low-cristobalite SiO2(101) carrying 4.9 single (Q³) SiOH groups per 100 Å², reaction O-H* + BCl3 + NH3 → O-BCl2* + NH3·HCl (first ligand exchange), 1.63 nm² surface cell by RPBE//r2SCAN+rVV10 (remark: r2SCAN+rVV10 missed its lab check on barriers; a higher saddle may lie on the way; the saddle covers only a later part of the step; the saddle covers only part of the step) -> activation barrier for the reverse reaction, starting from the adsorbed products -0.01 eV
(V_N + F) near the interface of GaN(0001) with overlying Al2SiO5, at a depth of 1.5 Å in GaN, measured from interface 1 between its Ga face (0001) and Al2SiO5 by r2SCAN (remark: one site in one model; its depth differs with its charge; not checked against measurements) -> fluorine binding energy (positive when bound, relative to the free atom) for a charge-conserving reaction at q = 0 5.27 eV
a-In–Ga–Zn–O with cation ratio In:Ga:Zn = 1:4:1, In atom (with a share of the trapped electrons; neighbours O at 2.16, 2.17, 2.24 and 2.31 Å; nearest metal Ga at 2.94 Å; 1.8 Å from the defect) at an O vacancy holding one H (charge -1; as H on metal; the missing O was bonded to 1 In and 2 Ga; nearest metals In at 1.8 Å, Ga at 1.8 Å, Ga at 2.4 Å, Ga at 3.2 Å and Ga at 3.3 Å) by HSE06 ΔSCF on r2SCAN geometries (remark: not checked against measurements; a learned potential made the glass; metals trap two of the electrons, and in HSE06 such forms are almost never as stable as charge +1; without the cell's charged background, about 0.2 eV higher per unit of positive charge) -> In 3d BE shift vs. mean In BE of the defect-free film -0.65 eV
cubic SrTiO3 (Pm-3m), Y on Ti's site, with the pure elements as reservoirs by HSE06 (remark: a hybrid suits this metal reservoir poorly; not checked against measurements) -> formation energy in the +1 charge state with the Fermi level at the valence band maximum 2.32 eV